{"compound": "Mo1 O10 V2 W1", "space_group": "P-4, #81", "method": "PBEsol", "remark": "not the ground state; doubtful: it includes the strain energy of another functional's geometry", "ΔH_mix relative to VMoO5 (P4/n) and VWO5 (P4/n) [meV/atom]": 0.330}